Simulation summary

Task: estimate the hybrid DFT (HSE06) result for a missing N atom paired with a missing Si atom (VN–VSi) in β-silicon nitride (P63/m) (charge +1, spin 1, on the N site with 3 Si at a mean 1.73 Å, about C1 symmetry, nucleus: N with 3 Si at 1.73 to 1.75 Å, 2.61 Å from the atom with the most spin).
Answer: smallest-magnitude principal value of the ¹⁴N hyperfine tensor 2.75 MHz, ¹⁴N A-tensor eigenvalue of intermediate magnitude 2.78 MHz, principal ¹⁴N hyperfine coupling constant of largest magnitude 10.4 MHz and core contribution to A_iso(¹⁴N) -2.40 MHz

Q: What does hybrid DFT (HSE06) give for a missing Si atom (VSi) in sinoite (disilicon dinitride oxide) (charge -1, spin 1/2, about C1 symmetry, nucleus: N with 2 Si at 1.71 Å, with the most spin) (remark: this charge is never the stable one)?
A: The smallest-magnitude principal value of the ¹⁴N hyperfine tensor is -12.0 MHz, the ¹⁴N A-tensor eigenvalue of intermediate magnitude is -12.7 MHz, the principal ¹⁴N hyperfine coupling constant of largest magnitude is 105 MHz and the core contribution to A_iso(¹⁴N) is -38.6 MHz.

Task: estimate the hybrid DFT (HSE06) result for a N antisite on the Ga site (NGa) in gallium nitride (charge +1, spin 1/2, about C3v symmetry, nucleus: N with 1 N at 1.45 Å and 3 Ga at 2.04 to 2.14 Å, 1.45 Å from the atom with the most spin, mean of 3 alike).
Answer: smallest-magnitude principal value of the ¹⁴N hyperfine tensor -1.18 MHz, ¹⁴N A-tensor eigenvalue of intermediate magnitude -1.86 MHz, principal ¹⁴N hyperfine coupling constant of largest magnitude 8.34 MHz and core contribution to A_iso(¹⁴N) -2.04 MHz